orthorhombic Al3 Ni5 (Cmmm)
functional: SCAN+rVV10
density of states within about 0.4 eV of the Fermi level: 0.449 states/eV per atom

cubic Ba1 Ca1 Mg1 Zn1 (F$\bar{4}$3m), neutral Ba on the Ca site, supercell size: 32 atoms
functional: HSE
density of states within about 0.4 eV of the Fermi level: 0.727 states/eV per atom